Computed values

Task: estimate the SevenNet-0 (machine-learned potential) result for a neutral K interstitial in KCrS2 in R3m (28-atom cell, from the pure elements).
Answer: formation energy 1.83 eV

Task: estimate the rev-vdW-DF2 result for the point defect W_Se⁰ (next to 3 W) in hexagonal TaWSe4 in P-6m2, no. 187 (24-atom supercell, elemental reference states).
Answer: formation energy 5.05 eV

Task: estimate the HSE06 hybrid DFT result for the point defect Va_Bi⁰ (site 1 of 2) in hexagonal Ni2InBi in P-6m2, no. 187 (36-atom supercell, elemental reference states) (remark: doubtful: it includes the strain energy of another functional's geometry).
Answer: formation energy 2.38 eV

Q: What does HSE06 hybrid DFT give for the point defect Se_i⁰ in monoclinic Hg6SSe5 in Cm, no. 8 (24-atom supercell, elemental reference states) (remark: doubtful: it includes the strain energy of another functional's geometry)?
A: The formation energy is 1.33 eV.